Task: estimate the r²SCAN result for Ba2PtO2H2S2 (C2/m).
Answer: ΔHf -1.70 eV/atom

Task: estimate the r²SCAN+rVV10 result for In15MnTe7Se16I (Cm).
Answer: ΔHf -0.59 eV/atom